First-principles data

(Zn, Ti)-codoped w-Al0.67Sc0.33N with Zn on 8.33% and Ti on 8.33% of cation sites, 0 GPa, Al24Sc16Ti4Zn4N48 quasirandom supercell, single configuration, one polar domain
functional: GGA-PBEsol
remark: the same calculation in r2SCAN+rVV10 missed its lab check; uncertain, as one strain is very soft
d31 piezoelectric coefficient: -27.5 pm/V
d15 piezoelectric coefficient: -2.1 pm/V